Calculated properties

crystal	symmetry	system	theory	result
Sn5S9Se	P3m1	-	r2SCAN meta-GGA	calculated VBM–CBM gap 1.05 eV
RuZrSr2O6	No. 123	-1.5% strain along the [001] axis, no transverse cell relaxation	DFT (PBEsol)	DOS spin polarization near EF -1.52 %; longitudinal stress in uniaxial tension (+) or compression (−) -5.323 GPa
Co2Mo	No. 227	-	MACE-MPA-0 (machine-learned potential)	lowest optical phonon frequency at Γ (imaginary shown as negative) 21.74 cm⁻¹
Nb5ZrN6	No. 12	-	PW91	density of states N(E) averaged over approximately EF ± 0.4 eV 0.453 states/eV per atom